Computed values

amorphous In-Ga oxide (In:Ga = 3:1), O atom (bonded to 1 In and 2 Ga at 1.83 to 2.21 Å), defect-free, quenched sample 6
functional: LAK on r2SCAN geometries
remark: such values missed their lab check; a learned potential made the glass
quadrupole coupling C_Q of ¹⁷O: 5.53 MHz

Ga-Zn-O in the amorphous phase (Ga:Zn at. ratio 2:1), O atom (bonded to 1 Ga and 3 Zn at 1.91 to 2.23 Å), defect-free, melt-quenched sample 3
functional: LAK on r2SCAN geometries
remark: such values missed their lab check; a learned potential made the glass
quadrupole coupling C_Q of ¹⁷O: 2.81 MHz

amorphous 3:2:1 indium-gallium-zinc oxide, O atom (bonded to 2 In, 1 Ga and 1 Zn at 1.91 to 2.40 Å), defect-free, melt-quenched sample 3
functional: r2SCAN with semicore states
remark: such values missed their lab check; a learned potential made the glass
quadrupole coupling C_Q of ¹⁷O: 4.43 MHz

In-Ga-O in the amorphous phase (In:Ga at. ratio 1:5), O atom (bonded to 3 Ga; 3.08 Å from the defect) at an O vacancy with one H 2.2 Å away (charge -1; as H on metal; the missing O was bonded to 3 Ga; the metals nearest to the vacant site are Ga at 1.5 Å, Ga at 1.6 Å, Ga at 2.2 Å, In at 3.2 Å and Ga at 3.4 Å)
functional: r²SCAN
remark: such values missed their lab check; a learned potential made the glass; metals trap two of the electrons, and in HSE06 such forms are almost never as stable as charge +1
quadrupole coupling C_Q of ¹⁷O: 4.95 MHz
field-gradient asymmetry η: 0.35